Simulation summary

Formula & Case & Functional & Remark & C_Q (e²qQ/h) of ¹¹⁵In [MHz] \\
\hline
underdense amorphous InGaZnO4 of density 4.75 g/cm³ & In atom (bonded to 5 O; 2.51 Å from the defect) at interstitial H (charge -1; as a hydroxyl; nearest metals In at 2.5 Å, Zn at 2.5 Å, In at 2.8 Å, Ga at 2.9 Å and In at 3.0 Å) & HSE06 on r²SCAN geometries & such values missed their lab check, which had only other elements; a learned potential made the glass; metals trap two of the electrons, and in HSE06 such forms are almost never as stable as charge +1 & 199 \\